Relaxed structures from a DFT study of these cases:
- an N vacancy with added 2 H near the interface of Si3N4 on the polar faces of GaN
- an N vacancy near the interface of Si3N4 on the polar faces of GaN

They can include metastable forms and reference structures, such as a clean host or a free molecule. Learned potentials proposed many of the starting structures, and made any amorphous part.

A periodic cell (Ga75H23N145Si50, charge +3), relaxed in r2SCAN:
293
Lattice="11.4786 0 0 -0.4415 11.4701 0 -0.2932 -0.2245 23.9293" pbc="T T T"
H 7.244 10.282 0.033
N 10.159 1.231 0.446
N 0.032 6.63 0.551
N 9.184 4.404 0.693
N 1.685 0.433 0.848
N 6.993 1.966 0.807
N 3.839 2.714 0.842
N 0.762 3.566 0.841
N 6.131 4.981 0.769
N 2.168 8.857 0.833
N 10.538 9.634 0.79
N 4.302 11.093 0.785
N 3.056 5.776 0.877
N 8.304 7.355 0.942
N 5.268 8.08 0.905
N 7.417 10.4 1.022
Ga 8.739 2.498 1.241
Ga 10.134 7.839 1.347
Ga 9.231 10.973 1.308
Ga 6.528 0.272 1.44
Ga 0.402 1.68 1.352
Ga 5.689 3.171 1.402
Ga 10.952 4.875 1.416
Ga 4.753 6.263 1.407
Ga 1.784 7.031 1.359
Ga 0.841 10.182 1.378
Ga 3.373 0.902 1.45
Ga 2.582 4.083 1.46
Ga 7.845 5.559 1.461
Ga 3.916 9.339 1.488
Ga 6.999 8.612 1.569
N 0.355 1.741 3.339
N 8.796 2.503 3.273
N 10.968 4.832 3.344
N 10.103 7.847 3.327
N 9.22 10.938 3.302
N 6.532 0.196 3.404
N 3.474 0.947 3.408
N 5.652 3.258 3.371
N 2.569 4 3.41
N 7.875 5.55 3.396
N 4.814 6.317 3.39
N 1.691 7.092 3.356
N 3.908 9.365 3.415
N 0.814 10.124 3.363
N 7.003 8.611 3.486
Ga 7.013 1.996 3.941
Ga 1.681 0.452 3.971
Ga 10.093 1.238 3.979
Ga 3.899 2.732 4.015
Ga 0.803 3.507 3.985
Ga 9.215 4.261 3.966
Ga 6.096 5.025 4.002
Ga 3.021 5.804 3.963
Ga -0.049 6.6 4.003
Ga 8.352 7.334 4.013
Ga 5.22 8.083 4.044
Ga 2.12 8.864 4.009
Ga 10.532 9.651 3.959
Ga 7.457 10.434 3.991
Ga 4.343 11.159 4.044
N 7.009 1.986 5.932
N 9.22 4.268 5.938
N 3.017 5.802 5.945
N 10.532 9.652 5.943
N 1.688 0.458 5.961
N 10.095 1.223 5.959
N 3.899 2.74 5.978
N 0.807 3.509 5.955
N 6.107 5.025 5.962
N -0.064 6.58 5.972
N 8.34 7.343 6.004
N 5.216 8.095 5.998
N 2.126 8.877 5.973
N 7.455 10.42 5.965
N 4.344 11.16 6.002
Ga 7.875 5.519 6.51
Ga 6.979 8.647 6.524
Ga 6.555 0.214 6.581
Ga 3.445 0.964 6.605
Ga 0.383 1.731 6.608
Ga 8.764 2.484 6.569
Ga 5.667 3.231 6.57
Ga 2.575 4.019 6.578
Ga 10.985 4.784 6.576
Ga 4.774 6.292 6.571
Ga 1.719 7.087 6.575
Ga 10.13 7.886 6.557
Ga 3.885 9.379 6.594
Ga 0.815 10.159 6.605
Ga 9.219 10.918 6.591
N 8.761 2.498 8.542
N 5.666 3.226 8.539
N 10.993 4.794 8.549
N 7.871 5.548 8.508
N 4.78 6.279 8.536
N 1.714 7.092 8.535
N 6.982 8.634 8.545
N 6.553 0.189 8.565
N 3.451 0.961 8.578
N 0.393 1.726 8.6
N 2.575 4.013 8.552
N 10.105 7.909 8.59
N 3.889 9.359 8.552
N 0.816 10.15 8.599
N 9.218 10.913 8.571
Ga 8.324 7.346 8.789
Ga 9.218 4.289 9.104
Ga 6.103 5.001 9.119
Ga -0.043 6.592 9.118
Ga 5.198 8.067 9.099
Ga 10.094 1.233 9.182
Ga 6.995 1.976 9.172
Ga 3.893 2.745 9.196
Ga 0.838 3.508 9.227
Ga 3.002 5.789 9.171
Ga 2.131 8.862 9.209
Ga 7.457 10.42 9.165
Ga 4.323 11.142 9.164
Ga 1.715 0.449 9.271
Ga 10.55 9.708 9.268
N 9.199 4.373 11.042
N 10.07 1.246 11.132
N 6.121 4.968 11.084
N 3.002 5.784 11.13
N -0.049 6.641 11.054
H 8.103 7.343 11.111
N 5.239 8.014 11.057
N 4.301 11.085 11.119
N 7.006 1.948 11.153
N 3.895 2.757 11.164
N 0.821 3.533 11.236
N 2.155 8.832 11.182
N 7.467 10.351 11.167
N 1.744 0.45 11.277
N 10.576 9.798 11.326
Ga 6.947 8.584 11.587
Ga 6.492 0.149 11.727
Ga 8.782 2.553 11.689
Ga 10.974 4.867 11.66
Ga 4.775 6.222 11.688
Ga 3.936 9.285 11.743
Ga 5.657 3.178 11.776
Ga 7.802 5.447 11.76
Ga 1.729 7.042 11.82
Ga 3.52 0.973 11.85
Ga 0.358 1.721 11.861
Ga 2.596 4.037 11.928
Ga 10.436 8.02 11.853
Ga 9.136 11.036 11.916
Ga 1.013 10.159 12.039
H 0.198 1.516 13.391
H 3.891 1.142 13.455
N 8.947 2.983 13.53
N 6.986 8.228 13.539
N 6.146 -0.023 13.559
N 10.81 5.206 13.584
N 8.103 5.801 13.596
N 5.045 6.053 13.575
N 10.027 7.818 13.642
N 1.411 7.136 13.731
N 4.067 8.661 13.736
N 5.576 3.127 13.837
N 2.944 4.277 13.792
H 6.974 9.176 13.917
N 9.036 0.024 13.95
H -0.012 4.52 14.016
N 1.581 9.826 13.96
H 6.544 3.357 14.089
Si 9.181 4.582 14.083
H 4.286 9.588 14.138
Si 8.467 7.384 14.182
Si 5.404 7.533 14.234
Si -0.173 6.804 14.306
Si 4.55 4.604 14.359
Si 5.521 1.313 14.544
H 0.447 2.652 14.463
Si 2.381 8.345 14.501
H 9.345 11.022 14.52
Si 8.833 1.774 14.727
Si 6.979 11.284 14.683
N 0.544 3.413 15.139
N 7.239 1.442 15.278
Si 2.174 3.902 15.273
Si 0.892 10.608 15.258
N 1.513 0.814 15.494
N 9.206 4.345 15.74
N 10.665 10.647 15.67
N 3.38 2.728 15.826
N 8.472 7.863 15.842
N 4.642 0.431 15.888
N 10.097 1.852 15.907
N 5.7 7.656 15.899
N 6.609 10.161 15.891
N -0.383 6.785 16.023
N 4.715 4.824 16.074
Si 10.62 3.469 16.187
N 2.811 8.037 16.163
Si -0.109 0.808 16.291
Si 3.011 1.173 16.283
H 9.02 5.104 16.386
N 1.955 5.257 16.39
Si 7.046 8.587 16.478
Si 9.816 7.586 16.921
Si 4.373 7.92 16.921
N 1.287 10.02 16.883
Si 5.263 10.857 16.926
Si 4.543 3.33 16.983
H 6.431 2.058 17.066
Si 3.451 5.385 17.205
Si 0.511 5.741 17.179
Si -0.367 10.2 17.302
N 4.249 9.567 17.523
N 11.077 4.212 17.619
Si 2.504 9.168 17.619
N 5.69 2.341 17.712
H 6.817 6.039 17.839
N 2.582 1.353 17.92
N 10.297 8.918 17.938
N -0.147 0.317 17.998
N 9.395 6.428 18.086
N 4.075 6.686 18.097
N 6.845 0.103 18.156
N 3.493 3.99 18.184
N 7.089 8.761 18.162
H 2.051 0.609 18.347
N 0.605 6.752 18.59
H 8.712 2.144 18.728
Si 7.925 5.983 18.807
Si 2.676 2.724 18.943
Si 7.371 10.361 18.894
N 9.65 2.202 19.114
Si 10.063 3.88 19.07
Si 5.898 1.268 19.157
N 8.361 4.42 19.341
N 2.107 8.848 19.335
Si 10.364 0.683 19.429
Si 10.568 6.507 19.384
N 8.98 10.671 19.498
Si 6.503 8.117 19.744
Si 10.107 9.294 19.656
Si 4.283 6.265 19.839
N 4.976 -0.083 19.947
N 1.309 3.024 19.97
Si 1.608 7.266 19.955
N 3.841 2.28 20.097
N 10.938 4.974 20.079
N 5.431 4.89 20.162
N 2.569 5.855 20.267
N 7.501 6.853 20.255
N 9.894 7.767 20.317
N 4.892 7.916 20.272
N 6.642 9.749 20.324
N 6.413 2.462 20.366
Si 7.123 4.026 20.446
N 2.143 0.318 20.502
Si 1.134 4.649 20.624
N -0.028 9.888 20.595
Si 1.717 10.065 20.59
Si 3.778 0.727 20.798
Si 4.904 3.356 20.759
Si 4.777 9.729 20.814
N 10.99 0.931 21.137
Si 1.131 1.592 21.061
H -0.388 10.7 21.116
Si 8.697 7.368 21.484
H 0.165 8.23 21.524
N 0.704 7.365 21.561
N 3.135 9.874 21.679
Si 7.259 10.094 21.929
N 8.362 0.284 22.145
N 7.364 4.298 22.179
N 0.779 4.828 22.329
N 8.205 8.744 22.328
N 4.517 3.631 22.412
N 9.55 6.024 22.368
N 5.527 10.14 22.41
H 7.557 0.833 22.472
N 4.079 0.936 22.472
Si 9.801 1.257 22.502
N 1.676 2.296 22.542
N 10.122 3.032 22.523
H 5.491 6.119 22.566
Si -0.16 6.235 22.655
Si 8.97 4.393 22.842
Si 5.786 4.721 22.945
Si 3.428 2.402 23.049
Si 0.381 3.349 23.047
Si 4.05 10.825 22.964
H 1.934 8.632 23.74
H 10.173 9.39 23.697
H 5.02 7.914 23.814
H 7.953 7.286 23.86

A periodic cell (Ga75H23N145Si50, charge +3), relaxed in r2SCAN:
293
Lattice="11.4786 0 0 -0.4415 11.4701 0 -0.2932 -0.2245 23.9293" pbc="T T T"
H 7.252 10.291 0.034
N 10.163 1.24 0.446
N 0.036 6.638 0.55
N 9.187 4.413 0.693
N 1.691 0.442 0.85
N 6.998 1.975 0.808
N 3.843 2.723 0.843
N 0.765 3.575 0.841
N 6.135 4.99 0.769
N 2.173 8.866 0.833
N 10.543 9.642 0.789
N 4.306 11.101 0.787
N 3.061 5.785 0.877
N 8.309 7.363 0.942
N 5.273 8.089 0.905
N 7.422 10.409 1.022
Ga 8.744 2.507 1.242
Ga 10.14 7.847 1.347
Ga 9.237 10.981 1.309
Ga 6.533 0.28 1.44
Ga 0.407 1.688 1.352
Ga 5.694 3.18 1.402
Ga 10.956 4.884 1.416
Ga 4.758 6.272 1.407
Ga 1.788 7.04 1.358
Ga 0.847 10.191 1.378
Ga 3.378 0.911 1.452
Ga 2.586 4.092 1.459
Ga 7.849 5.567 1.461
Ga 3.922 9.348 1.489
Ga 7.005 8.621 1.569
N 0.363 1.751 3.339
N 8.804 2.512 3.273
N 10.976 4.842 3.345
N 10.111 7.855 3.326
N 9.228 10.946 3.302
N 6.54 0.205 3.404
N 3.481 0.957 3.408
N 5.66 3.269 3.372
N 2.577 4.011 3.41
N 7.883 5.558 3.396
N 4.821 6.327 3.39
N 1.699 7.101 3.356
N 3.916 9.374 3.416
N 0.822 10.132 3.364
N 7.011 8.62 3.485
Ga 7.02 2.005 3.939
Ga 1.689 0.461 3.97
Ga 10.101 1.247 3.977
Ga 3.906 2.742 4.014
Ga 0.812 3.516 3.984
Ga 9.222 4.271 3.966
Ga 6.103 5.035 4.004
Ga 3.03 5.814 3.963
Ga -0.04 6.61 4.003
Ga 8.36 7.342 4.012
Ga 5.229 8.092 4.045
Ga 2.128 8.873 4.009
Ga 10.54 9.66 3.96
Ga 7.465 10.443 3.99
Ga 4.35 11.167 4.044
N 7.018 1.996 5.93
N 9.23 4.278 5.939
N 3.03 5.814 5.947
N 10.54 9.66 5.943
N 1.697 0.468 5.959
N 10.105 1.232 5.957
N 3.908 2.751 5.977
N 0.82 3.519 5.955
N 6.118 5.037 5.965
N -0.052 6.591 5.973
N 8.351 7.351 6.001
N 5.228 8.105 5.998
N 2.137 8.886 5.973
N 7.464 10.429 5.964
N 4.352 11.169 6.002
Ga 7.887 5.531 6.512
Ga 6.992 8.653 6.527
Ga 6.564 0.223 6.578
Ga 3.453 0.976 6.602
Ga 0.392 1.74 6.605
Ga 8.773 2.492 6.564
Ga 5.677 3.242 6.568
Ga 2.587 4.032 6.58
Ga 10.998 4.793 6.57
Ga 4.786 6.307 6.576
Ga 1.732 7.096 6.576
Ga 10.137 7.894 6.558
Ga 3.896 9.387 6.596
Ga 0.825 10.168 6.601
Ga 9.228 10.927 6.589
N 8.772 2.504 8.537
N 5.677 3.239 8.537
N 11.013 4.803 8.544
N 7.887 5.554 8.511
N 4.798 6.299 8.544
N 1.731 7.101 8.538
N 6.998 8.64 8.543
N 6.562 0.2 8.562
N 3.458 0.976 8.574
N 0.403 1.738 8.598
N 2.593 4.031 8.557
N 10.117 7.916 8.592
N 3.902 9.367 8.553
N 0.827 10.16 8.595
N 9.226 10.922 8.569
Ga 8.336 7.355 8.813
Ga 9.241 4.29 9.088
Ga 6.111 5.012 9.118
Ga -0.026 6.601 9.111
Ga 5.222 8.087 9.116
Ga 10.105 1.24 9.181
Ga 7.004 1.986 9.164
Ga 3.906 2.757 9.198
Ga 0.857 3.517 9.223
Ga 3.024 5.806 9.182
Ga 2.143 8.874 9.206
Ga 7.464 10.424 9.163
Ga 4.329 11.154 9.156
Ga 1.724 0.459 9.268
Ga 10.56 9.719 9.261
N 9.232 4.372 11.036
N -0.029 6.646 11.05
N 10.079 1.262 11.131
N 7.014 1.971 11.146
N 6.16 4.991 11.091
N 3.038 5.808 11.147
H 8.193 7.215 11.082
N 5.251 8.045 11.072
N 4.297 11.102 11.104
N 3.915 2.776 11.166
N 0.848 3.544 11.237
N 2.151 8.844 11.18
N 7.473 10.39 11.152
N 1.746 0.46 11.269
N 10.577 9.806 11.319
Ga 11.001 4.872 11.644
Ga 7.881 5.57 11.597
Ga 6.482 0.184 11.712
Ga 8.786 2.567 11.681
Ga 4.818 6.244 11.712
Ga 3.923 9.307 11.745
Ga 5.677 3.206 11.778
Ga 1.742 7.054 11.823
Ga 10.436 8.023 11.823
Ga 6.854 8.734 11.766
Ga 3.52 0.989 11.853
Ga 0.369 1.731 11.857
Ga 2.622 4.055 11.929
Ga 9.142 11.049 11.914
Ga 1.012 10.171 12.038
H 3.84 1.135 13.446
H 0.202 1.526 13.388
N 6.113 -0.044 13.534
N 8.929 2.962 13.536
N 10.771 5.218 13.571
N 8.08 5.8 13.6
N 5.143 6.054 13.61
N 10.003 7.799 13.605
N 6.988 8.256 13.564
N 1.393 7.141 13.732
N 4.059 8.658 13.732
N 5.576 3.123 13.849
N 2.952 4.317 13.797
N 9.037 -0.006 13.933
H 7.1 5.609 13.87
H -0.051 4.528 14.017
N 1.576 9.827 13.961
H 6.55 3.317 14.105
Si 9.197 4.542 14.087
H 4.272 9.59 14.128
Si 8.431 7.54 14.176
Si 5.471 7.606 14.222
Si -0.193 6.815 14.303
Si 4.554 4.62 14.374
H 0.445 2.665 14.454
Si 2.379 8.345 14.503
H 9.341 10.986 14.504
Si 5.55 1.292 14.555
Si 6.962 11.187 14.629
Si 8.826 1.719 14.713
N 0.531 3.44 15.117
N 7.24 1.381 15.245
Si 2.167 3.92 15.27
Si 0.893 10.613 15.259
N 1.505 0.822 15.492
N 9.193 4.348 15.744
N 10.666 10.643 15.672
N 3.362 2.743 15.827
N 4.639 0.444 15.888
N 10.094 1.848 15.891
N 5.703 7.654 15.908
N 8.478 7.894 15.853
N 6.587 10.173 15.919
N -0.394 6.792 16.018
N 4.718 4.828 16.087
Si 10.612 3.463 16.185
N 2.808 8.043 16.165
Si -0.115 0.804 16.289
Si 3.006 1.184 16.277
H 9.054 5.133 16.373
N 1.952 5.267 16.392
Si 7.034 8.607 16.474
Si 9.813 7.598 16.928
Si 4.374 7.927 16.917
N 1.291 10.03 16.886
Si 5.266 10.87 16.933
Si 4.532 3.333 16.986
H 6.425 2.061 17.071
Si 3.448 5.393 17.212
Si 0.506 5.749 17.176
Si -0.362 10.204 17.307
N 4.247 9.576 17.525
N 11.071 4.215 17.611
Si 2.508 9.176 17.62
N 5.683 2.347 17.713
H 6.813 6.046 17.84
N 2.583 1.359 17.918
N 10.304 8.923 17.946
N -0.15 0.322 17.997
N 9.392 6.433 18.084
N 4.07 6.696 18.101
N 6.846 0.119 18.169
N 3.486 3.996 18.188
N 7.09 8.768 18.165
H 2.067 0.607 18.35
N 0.602 6.756 18.587
H 8.698 2.149 18.754
Si 7.921 5.99 18.808
Si 2.671 2.727 18.945
Si 7.37 10.369 18.896
N 9.648 2.207 19.11
Si 10.058 3.885 19.069
Si 5.896 1.274 19.163
N 8.358 4.426 19.34
N 2.103 8.855 19.337
Si 10.362 0.689 19.43
Si 10.566 6.512 19.384
N 8.98 10.677 19.502
Si 6.503 8.125 19.742
Si 10.107 9.301 19.662
Si 4.281 6.275 19.84
N 4.973 -0.076 19.951
N 1.304 3.029 19.97
Si 1.605 7.272 19.953
N 3.835 2.288 20.101
N 10.935 4.978 20.075
N 5.428 4.899 20.163
N 2.566 5.861 20.266
N 7.499 6.859 20.256
N 9.892 7.771 20.318
N 4.891 7.924 20.275
N 6.641 9.756 20.327
N 6.409 2.472 20.368
Si 7.119 4.036 20.447
N 2.141 0.324 20.502
Si 1.132 4.654 20.623
N -0.03 9.893 20.603
Si 1.716 10.07 20.594
Si 3.776 0.734 20.801
Si 4.9 3.365 20.76
Si 4.777 9.736 20.816
N 10.989 0.938 21.137
Si 1.13 1.598 21.062
H -0.389 10.707 21.122
Si 8.695 7.373 21.485
H 0.164 8.237 21.523
N 0.703 7.371 21.559
N 3.134 9.88 21.682
Si 7.259 10.1 21.93
N 8.363 0.291 22.148
N 7.365 4.306 22.18
N 0.778 4.835 22.327
N 8.206 8.75 22.33
N 4.517 3.64 22.414
N 9.55 6.03 22.368
N 5.528 10.147 22.413
H 7.558 0.837 22.481
N 4.078 0.943 22.475
Si 9.802 1.264 22.503
N 1.676 2.303 22.542
N 10.122 3.038 22.523
H 5.492 6.127 22.567
Si -0.16 6.242 22.655
Si 8.971 4.4 22.842
Si 5.787 4.729 22.946
Si 3.429 2.41 23.05
Si 0.382 3.356 23.046
Si 4.051 10.832 22.966
H 1.94 8.641 23.74
H 10.178 9.398 23.697
H 5.026 7.924 23.814
H 7.958 7.294 23.86

A periodic cell (Ga75H23N145Si50, charge +2, net moment 1 μB), relaxed in r2SCAN:
293
Lattice="11.4786 0 0 -0.4415 11.4701 0 -0.2932 -0.2245 23.9293" pbc="T T T"
H 7.258 10.286 0.032
N 10.162 1.231 0.447
N 0.034 6.632 0.551
N 9.185 4.406 0.692
N 1.688 0.432 0.85
N 6.994 1.964 0.805
N 3.838 2.715 0.844
N 0.764 3.568 0.841
N 6.132 4.982 0.772
N 2.17 8.858 0.841
N 10.542 9.635 0.792
N 4.303 11.092 0.789
N 3.058 5.779 0.876
N 8.306 7.355 0.938
N 5.269 8.081 0.904
N 7.422 10.401 1.022
Ga 8.741 2.497 1.245
Ga 9.236 10.971 1.319
Ga 6.532 0.27 1.445
Ga 0.405 1.68 1.356
Ga 5.692 3.17 1.405
Ga 10.954 4.877 1.421
Ga 4.754 6.265 1.415
Ga 1.785 7.032 1.369
Ga 10.137 7.84 1.351
Ga 0.843 10.182 1.39
Ga 3.374 0.902 1.456
Ga 2.584 4.086 1.466
Ga 7.847 5.559 1.463
Ga 3.92 9.338 1.497
Ga 7.001 8.613 1.568
N 0.36 1.741 3.34
N 8.802 2.498 3.269
N 10.973 4.834 3.346
N 10.107 7.845 3.322
N 9.225 10.932 3.308
N 6.538 0.19 3.406
N 3.477 0.944 3.411
N 5.655 3.255 3.37
N 2.573 4.002 3.413
N 7.878 5.545 3.391
N 4.816 6.318 3.393
N 1.693 7.09 3.363
N 3.913 9.361 3.422
N 0.816 10.12 3.372
N 7.007 8.609 3.478
Ga 7.017 1.991 3.944
Ga 1.684 0.449 3.981
Ga 10.098 1.233 3.984
Ga 3.901 2.731 4.02
Ga 0.807 3.508 3.992
Ga 9.219 4.259 3.968
Ga 6.098 5.024 4.007
Ga 3.025 5.806 3.977
Ga -0.05 6.603 4.019
Ga 8.356 7.331 4.014
Ga 2.125 8.861 4.022
Ga 10.534 9.642 3.978
Ga 7.462 10.424 4.005
Ga 5.233 8.082 4.06
Ga 4.348 11.156 4.052
N 7.013 1.978 5.926
N 9.229 4.261 5.928
N 1.691 0.453 5.965
N 10.104 1.215 5.957
N 3.9 2.738 5.978
N 0.816 3.509 5.957
N 6.107 5.022 5.959
N 3.022 5.806 5.955
N -0.067 6.587 5.982
N 8.346 7.332 5.975
N 5.236 8.094 6.01
N 2.136 8.873 5.982
N 10.533 9.634 5.956
N 7.463 10.404 5.974
N 4.348 11.156 6.005
Ga 7.884 5.524 6.511
Ga 6.565 0.203 6.585
Ga 3.448 0.961 6.61
Ga 0.388 1.731 6.615
Ga 8.77 2.478 6.564
Ga 5.673 3.226 6.569
Ga 2.583 4.023 6.591
Ga 10.991 4.786 6.579
Ga 4.784 6.296 6.587
Ga 1.716 7.086 6.592
Ga 10.1 7.872 6.609
Ga 7.013 8.618 6.57
Ga 3.899 9.371 6.608
Ga 0.815 10.15 6.616
Ga 9.227 10.91 6.604
N 8.768 2.476 8.526
N 5.665 3.21 8.53
N 11.007 4.798 8.543
N 7.873 5.498 8.465
N 6.561 0.18 8.558
N 3.453 0.962 8.577
N 0.403 1.734 8.601
N 2.589 4.026 8.564
N 4.793 6.288 8.553
N 1.714 7.094 8.55
N 10.07 7.894 8.617
N 7.022 8.607 8.565
N 3.904 9.353 8.562
N 0.821 10.148 8.601
N 9.231 10.91 8.576
Ga 8.302 7.266 9.045
Ga 9.233 4.265 9.083
Ga 6.11 4.983 9.11
Ga -0.054 6.605 9.14
Ga 5.242 8.081 9.123
Ga 10.105 1.229 9.186
Ga 7.003 1.967 9.165
Ga 3.897 2.744 9.204
Ga 0.847 3.519 9.233
Ga 3.014 5.806 9.191
Ga 2.14 8.866 9.217
Ga 7.468 10.406 9.176
Ga 4.33 11.145 9.162
Ga 1.718 0.448 9.279
Ga 10.555 9.696 9.29
N 9.234 4.337 11.013
N 10.088 1.274 11.13
N 7.007 1.966 11.144
N 6.125 4.951 11.077
N -0.077 6.685 11.071
N 5.309 8.053 11.082
N 4.299 11.102 11.109
N 3.898 2.772 11.174
N 0.848 3.566 11.242
N 3.028 5.835 11.166
N 2.168 8.85 11.185
N 7.467 10.44 11.153
N 1.752 0.47 11.274
H 8.603 8.018 11.313
N 10.626 9.845 11.34
Ga 7.881 5.591 11.545
Ga 10.976 4.895 11.644
Ga 4.832 6.252 11.639
Ga 6.489 0.179 11.716
Ga 8.784 2.567 11.681
Ga 6.99 8.708 11.742
Ga 3.95 9.296 11.726
Ga 5.669 3.192 11.76
Ga 1.689 7.079 11.827
Ga 10.257 8.05 11.82
Ga 3.518 0.982 11.856
Ga 0.372 1.745 11.854
Ga 2.619 4.073 11.926
Ga 9.16 11.055 11.897
Ga 0.999 10.167 12.031
H 0.213 1.55 13.387
N 6.115 -0.051 13.541
H 3.857 1.14 13.45
N 8.918 2.973 13.528
N 8.08 5.82 13.509
N 10.779 5.223 13.566
H 6.302 5.776 13.57
N 5.267 6.016 13.605
N 6.99 8.278 13.577
N 1.399 7.135 13.745
N 10.021 7.846 13.663
N 4.052 8.622 13.731
N 2.968 4.362 13.809
N 9.041 0.007 13.929
N 5.589 3.117 13.855
H -0.045 4.542 13.998
Si 9.142 4.595 14.033
N 1.594 9.833 13.969
H 6.567 3.33 14.085
Si 8.424 7.45 14.146
H 4.26 9.563 14.112
Si 5.5 7.673 14.228
Si -0.205 6.829 14.293
H 0.45 2.684 14.442
Si 4.561 4.549 14.406
Si 2.365 8.341 14.508
H 9.347 10.997 14.491
Si 5.568 1.283 14.555
Si 6.976 11.181 14.627
Si 8.827 1.734 14.699
N 0.542 3.442 15.124
N 7.245 1.376 15.251
Si 2.164 3.939 15.276
Si 0.897 10.619 15.257
N 1.514 0.829 15.492
N 9.185 4.374 15.703
N 10.669 10.661 15.666
N 3.372 2.759 15.822
N 8.462 7.845 15.85
N 4.645 0.453 15.893
N 10.093 1.865 15.884
N 5.692 7.661 15.912
N 6.597 10.17 15.923
N -0.385 6.788 16.023
N 4.733 4.833 16.101
Si 10.595 3.492 16.153
N 2.805 8.047 16.175
Si -0.114 0.823 16.281
Si 3.013 1.194 16.269
H 9.02 5.147 16.336
N 1.958 5.271 16.408
Si 7.048 8.594 16.466
Si 9.806 7.586 16.911
Si 4.37 7.935 16.925
N 1.285 10.038 16.89
Si 5.273 10.87 16.929
Si 4.538 3.335 16.998
H 6.423 2.057 17.069
Si 3.452 5.395 17.223
Si 0.499 5.754 17.173
Si -0.372 10.21 17.295
N 4.245 9.584 17.529
N 11.056 4.218 17.599
Si 2.502 9.182 17.618
N 5.689 2.348 17.718
H 6.81 6.049 17.842
N 2.589 1.368 17.913
N 10.296 8.924 17.932
N -0.154 0.329 17.993
N 9.393 6.436 18.091
N 4.077 6.698 18.107
N 6.85 0.119 18.172
N 3.492 3.997 18.197
N 7.089 8.766 18.164
H 2.057 0.617 18.328
N 0.601 6.754 18.593
H 8.713 2.144 18.706
Si 7.923 5.991 18.804
Si 2.67 2.728 18.947
Si 7.372 10.364 18.893
N 9.641 2.208 19.115
Si 10.054 3.885 19.054
Si 5.905 1.271 19.165
N 8.352 4.425 19.337
N 2.106 8.853 19.337
Si 10.36 0.69 19.424
Si 10.563 6.512 19.383
N 8.98 10.675 19.5
Si 10.108 9.298 19.648
Si 6.504 8.124 19.739
Si 4.281 6.276 19.845
N 4.976 -0.073 19.954
N 1.299 3.027 19.967
Si 1.604 7.27 19.953
N 3.827 2.291 20.111
N 10.93 4.973 20.071
N 5.426 4.898 20.169
N 2.566 5.861 20.269
N 7.499 6.858 20.256
N 9.894 7.773 20.319
N 4.894 7.924 20.279
N 6.642 9.755 20.325
N 6.405 2.471 20.371
Si 7.118 4.036 20.446
N 2.142 0.323 20.501
Si 1.124 4.652 20.62
N -0.029 9.892 20.593
Si 1.716 10.068 20.589
Si 3.775 0.734 20.803
Si 4.898 3.363 20.763
Si 4.778 9.736 20.815
N 10.988 0.936 21.135
Si 1.128 1.596 21.06
H -0.391 10.704 21.111
Si 8.696 7.373 21.483
H 0.161 8.233 21.524
N 0.702 7.369 21.563
N 3.134 9.879 21.68
Si 7.259 10.098 21.929
N 8.361 0.288 22.148
N 7.364 4.303 22.181
N 0.774 4.83 22.326
N 8.204 8.748 22.329
N 4.516 3.635 22.418
N 9.55 6.028 22.367
N 5.527 10.146 22.412
H 7.559 0.832 22.491
N 4.076 0.938 22.477
Si 9.802 1.259 22.504
N 1.674 2.299 22.541
N 10.121 3.034 22.524
H 5.49 6.121 22.571
Si -0.161 6.239 22.657
Si 8.971 4.396 22.843
Si 0.38 3.352 23.048
Si 5.786 4.724 22.95
Si 4.049 10.827 22.968
Si 3.427 2.405 23.053
H 1.934 8.632 23.748
H 10.179 9.395 23.699
H 5.018 7.913 23.813
H 7.956 7.284 23.857
